Computed values

With DFT-PBEsol, we obtain for BaSrHgBi2 (Ima2) a mean interatomic distance between strontium and its 8 nearest neighbouring atoms of 3.508 angstrom.